First-principles data

compound & space group & case & method & remark & result \\
\hline
Bi2AlRuO6 & R-3 & - & PBE & doubtful: it includes the strain energy of another functional's geometry & ΔE$_{mix}$ vs. R3c BiRuO$_3$ and R3c BiAlO$_3$ 31.79 meV/atom \\
Ga$_3$AlAsSb$_3$ & No. 160 & neutral aluminum-on-antimony antisite (site 2 of 3), 32-atom cell, μ$_i$ = μ$_i$(pure element) & rev-vdW-DF2 & doubtful: it includes the strain energy of another functional's geometry & formation energy E$_f$ 0.80 eV \\
Ge3SiO8 & Pmmm & Sb substituting for Ge (site 3 of 3), 1 in 12 & r2SCAN & - & substitution energy E$_{sub}$ 3.72 eV \\
In$_3$Ga$_3$SbAs$_5$ & No. 8 & - & PBEsol & - & polycrystalline P-wave velocity 4.227 km/s; v$_t$ (polycrystal) 2.347 km/s; Debye temperature (elastic) 261.6 K \\
cubic CdTe & - & (110) facet, film 16.1 angstroms in thickness & PET-OMAD-S (machine-learned potential) & - & surface formation energy 0.26 J/m2 \\
γ-CuBr & - & (110) facet, film 10.1 angstroms in thickness & PBE & - & surface formation energy 0.02 J/m2 \\
ordered Hg$_{0.5}$Zn$_{0.5}$Se & No. 156 & (11$\bar{2}$0) facet, film 6.2 angstroms in thickness & PBEsol & - & electron affinity 4.22 eV \\
cubic perovskite CsPbBr$_3$ & - & - & HSE06@PBE & - & calculated VBM–CBM gap 1.98 eV \\